First-principles data

formula, space group, theory, result
In6Ga, C2/m, DFT-r2SCAN, interband ε2 (3 eV) 5.2; interband ε2 (5 eV) 1.2
YAgAuZn, F-43m, DFT-r2SCAN, interband ε2 (3 eV) 7.1; interband ε2 (5 eV) 6.2
Zr2IrPd, Amm2, DFT-r2SCAN, interband ε2 (3 eV) 16; interband ε2 (5 eV) 12
HfZrMnFe, F-43m, DFT-r2SCAN, interband ε2 (0.5 eV) 37; interband ε2 (0.75 eV) 40; interband ε2 (1 eV) 21; interband ε2 (1.25 eV) 15; interband ε2 (1.5 eV) 13; interband ε2 (2 eV) 10
Hf6RuSb2, P-62m, DFT-r2SCAN, interband ε2 (3 eV) 16; interband ε2 (5 eV) 11
CaThGa3, Cmcm, DFT-r2SCAN, interband ε2 (3 eV) 11; interband ε2 (5 eV) 8.8
Lu4B3C4, P-1, DFT-r2SCAN, interband ε2 (0.5 eV) 18; interband ε2 (0.75 eV) 12; interband ε2 (1 eV) 8.2; interband ε2 (1.25 eV) 7.8; interband ε2 (1.5 eV) 8.1; interband ε2 (2 eV) 8.1
InTaS2, P-6m2, DFT-r2SCAN, interband ε2 (3 eV) 7.3; interband ε2 (5 eV) 8.8
V6WMn2, C2/m, DFT-r2SCAN, interband ε2 (0.5 eV) 90; interband ε2 (0.75 eV) 51; interband ε2 (1 eV) 42; interband ε2 (1.25 eV) 42; interband ε2 (1.5 eV) 34; interband ε2 (2 eV) 32
Sc2Ni6Si, P-3m1, DFT-r2SCAN, interband ε2 (3 eV) 12; interband ε2 (5 eV) 6.7
Ba2AgIn2, C2/m, DFT-r2SCAN, interband ε2 (3 eV) 12; interband ε2 (5 eV) 3.7
Ca3Pt2Ag, Cmmm, DFT-r2SCAN, interband ε2 (3 eV) 5.9; interband ε2 (5 eV) 4.1
Ni4Rh3Zn, I4/mmm, DFT-r2SCAN, interband ε2 (0.5 eV) 135; interband ε2 (0.75 eV) 96; interband ε2 (1 eV) 76; interband ε2 (1.25 eV) 57; interband ε2 (1.5 eV) 44; interband ε2 (2 eV) 25
Hf5Al2C3, R-3m, DFT-r2SCAN, interband ε2 (0.5 eV) 34; interband ε2 (0.75 eV) 27; interband ε2 (1 eV) 18; interband ε2 (1.25 eV) 19; interband ε2 (1.5 eV) 16; interband ε2 (2 eV) 16
Sr2Pt2In3, C2/m, DFT-r2SCAN, interband ε2 (3 eV) 8.3; interband ε2 (5 eV) 5.1
tungsten dioxide, P42/mnm, r²SCAN+U, interband ε2 (3 eV) 1.0; interband ε2 (5 eV) 2.0
ZrNbNiP, P21/m, DFT-r2SCAN, interband ε2 (3 eV) 17; interband ε2 (5 eV) 12
La6Ru2RhPt, R3, DFT-r2SCAN, interband ε2 (3 eV) 16; interband ε2 (5 eV) 7.1
Ba2Ag3InGa4, P-4m2, DFT-r2SCAN, interband ε2 (3 eV) 9.4; interband ε2 (5 eV) 5.1
ScPd2In3, Pmc21, DFT-r2SCAN, interband ε2 (3 eV) 13; interband ε2 (5 eV) 6.8
orthorhombic rhodium germanide, -, DFT-r2SCAN, interband ε2 (0.5 eV) 17; interband ε2 (0.75 eV) 9.5; interband ε2 (1 eV) 9.0; interband ε2 (1.25 eV) 10; interband ε2 (1.5 eV) 12; interband ε2 (2 eV) 20
Ca2CeN2, R-3m, r²SCAN+rVV10, interband ε2 (0.5 eV) 12; interband ε2 (0.75 eV) 4.7; interband ε2 (1 eV) 3.2; interband ε2 (1.25 eV) 3.0; interband ε2 (1.5 eV) 2.1; interband ε2 (2 eV) 3.0
LiYb3Cd2, P-3m1, DFT-r2SCAN, interband ε2 (3 eV) 7.0; interband ε2 (5 eV) 4.0
HfRh5In4, P4/mmm, DFT-r2SCAN, interband ε2 (3 eV) 10; interband ε2 (5 eV) 12